Simulation summary

When the etch step (*Si)(*SiH)2Si• + IF5(g) → (*Si)(*SiH)2SiF + IF4(g) (the dangling bond taking F from IF5) on Si(110) with a monolayer of H (one on each outermost Si atom) (1.25 nm² surface cell) is calculated with rev-vdW-DF2//r2SCAN+rVV10 (remark: not checked against measurements; a state is metallic, and so sensitive to the k-mesh), the energy of the adsorbed products relative to the separated reactants is -2.66 eV and the desorption energy of the gas-phase product is 0.75 eV.